First-principles data

Compound; Symmetry; System; Functional; Remark; Result
UBC; Cmcm; -; PBEsol+SOC; -; average DOS within approximately ±0.2 eV of the Fermi level 1.362 states/eV per atom
Pt2NbSSe5; P3m1; at 2 GPa; r2SCAN+D3(BJ); -; average DOS within approximately ±0.2 eV of the Fermi level 0.297 states/eV per atom
La2NiFeSi4; Amm2; -; N12; -; "average DOS within approximately ±0.2 eV of the Fermi level 0.578 states/eV per atom; spin polarisation near the Fermi level 17.52 %; largest local magnetic moment (spin contribution) 0.651 μ_B"
Ba3S; Cmme; -; r2SCAN+D3(BJ); -; average DOS within approximately ±0.2 eV of the Fermi level 0.686 states/eV per atom
GaIn2P2As; Immm; at 10 GPa; HSE06 hybrid DFT; -; average DOS within approximately ±0.2 eV of the Fermi level 0.379 states/eV per atom
AlGa2InP2N2; P2; +1% uniaxial strain along [010]; DFT (PBEsol); -; "average DOS within approximately ±0.2 eV of the Fermi level 0.094 states/eV per atom; E(ε) − E(0) 0.444 meV/atom; uniaxial stress (+ tensile, − compressive) 0.864 GPa"
Zr2Co3Ni; R-3m; -; BEEF-vdW; -; average DOS within approximately ±0.2 eV of the Fermi level 1.317 states/eV per atom
Co2U; Fd-3m; -; DFT-LDA; -; "average DOS within approximately ±0.2 eV of the Fermi level 2.029 states/eV per atom; largest local magnetic moment (spin contribution) 0.000 μ_B"
Ir3Si; I4/mcm; -3% biaxial strain in the (110) plane; OFR2; doubtful: the average over energy may be far from the value at the Fermi level itself, and can even change the other way; average DOS within approximately ±0.2 eV of the Fermi level 0.620 states/eV per atom
Cu6TaTi2; P6/mmm; -; r2SCAN meta-GGA; -; average DOS within approximately ±0.2 eV of the Fermi level 0.473 states/eV per atom
GaAlPt2Ca; P4/nmm; on the lattice of CaPt2AlSi; MS-B86bl; -; average DOS within approximately ±0.2 eV of the Fermi level 0.462 states/eV per atom
FeSc2Si2; P4/mbm; on the lattice of FeTi2Si2; r2SCAN meta-GGA; -; "average DOS within approximately ±0.2 eV of the Fermi level 0.549 states/eV per atom; spin polarisation near the Fermi level 13.23 %; largest local magnetic moment (spin contribution) 1.570 μ_B"
ScLaCd6; P4/mmm; -; HSE06 hybrid DFT; -; average DOS within approximately ±0.2 eV of the Fermi level 0.300 states/eV per atom
InAg4Sc5; P4/mmm; +2.25% biaxial strain in the (001) plane; HSE06 hybrid DFT; -; average DOS within approximately ±0.2 eV of the Fermi level 0.537 states/eV per atom
HgGeBi2; I-42d; +0.8% uniaxial strain along [110]; mBEEF; -; average DOS within approximately ±0.2 eV of the Fermi level 0.177 states/eV per atom
HfZr2Se3Te3; P3m1; -; rev-vdW-DF2; -; average DOS within approximately ±0.2 eV of the Fermi level 0.266 states/eV per atom